single Sb adatom on hydroxylated monoclinic HfO2(-111), with 2.3 terminal OH and 2.3 bridging OH per nm², not reacted with the substrate by GGA-PBEsol (remark: the same calculation in r2SCAN+rVV10 missed its lab check) → adsorption energy relative to the isolated gas-phase atom (positive = exothermic) 0.90 eV
individual magnesium atom on otherwise adsorbate-free silicon (100) with rows of buckled dimers forming a p(2×2) structure, not reacted with the substrate by r2SCAN+rVV10 (remark: this method missed its lab check; may include a change of the surface itself) → adsorption energy relative to the isolated gas-phase atom (positive = exothermic) 2.23 eV
lone Fe adatom on TiN(111) with F filling all the sites that the next N layer would occupy, not reacted with the substrate by r2SCAN+rVV10 (remark: this method missed its lab check; rests on an intact structure that is metastable against reacting with the surface; an idealized termination) → adsorption energy relative to the isolated gas-phase atom (positive = exothermic) 0.58 eV
a single Nb adatom on bare θ-TaN(0001), ending in Ta, unreacted with the surface by RPBE (remark: the same calculation in r2SCAN+rVV10 missed its lab check) → adsorption energy relative to the isolated gas-phase atom (positive = exothermic) 5.60 eV
single Sn adatom on monolayer WS$_2$, not reacted with the substrate by GGA-PBEsol (remark: the same calculation in r2SCAN+rVV10 missed its lab check; the program warned about an electronic state) → adsorption energy relative to the isolated gas-phase atom (positive = exothermic) 1.02 eV
a single Co adatom on Ge(100)-(2×1), with one H on each dimer atom, including any reaction with the surface by HSE06+D3(BJ)//r2SCAN+rVV10 (remark: the same calculation in r2SCAN+rVV10 missed its lab check; an atom lies within the surface; it reacts with the surface, and a lower structure may well be missing) → adsorption energy relative to the isolated gas-phase atom (positive = exothermic) 1.78 eV
single Mg adatom, α-cristobalite SiO$_2$(101), 4.9 F/nm², not reacted with the substrate by GGA-PBEsol (remark: the same calculation in r2SCAN+rVV10 missed its lab check) → adsorption energy relative to the isolated gas-phase atom (positive = exothermic) 0.05 eV
a single Nb adatom on bare α-Al2O3(0001), unreacted with the surface by r2SCAN+rVV10 (remark: this method missed its lab check) → adsorption energy relative to the isolated gas-phase atom (positive = exothermic) 3.18 eV
single Mg adatom on bare CoSi2(111), ending in a Si-Co-Si trilayer, not reacted with the substrate by r2SCAN+rVV10 (remark: this method missed its lab check) → adsorption energy relative to the isolated gas-phase atom (positive = exothermic) 3.21 eV
a single Re adatom on bare β-Si3N4(0001), unreacted with the surface by GGA-PBEsol (remark: the same calculation in r2SCAN+rVV10 missed its lab check; the surface is metastable, as it has a lower form) → adsorption energy relative to the isolated gas-phase atom (positive = exothermic) 6.34 eV
single Zn adatom on monolayer MoTe$_2$, not reacted with the substrate by GGA-PBEsol (remark: the same calculation in r2SCAN+rVV10 missed its lab check) → adsorption energy relative to the isolated gas-phase atom (positive = exothermic) 0.20 eV